r²SCAN+U predicts that cubic CrKRb₂F₆ has a C11 of 97.3 GPa, a C12 of 15.9 GPa and a C44 of 10.9 GPa.

DFT (r2SCAN) predicts that Fe₈Mo₃Ta (P3m1, #156) has a distance between nearest iron atoms of 2.37 Å, a closest Mo–Fe contact distance of 2.76 Å and a closest Ta–Fe contact distance of 2.81 Å.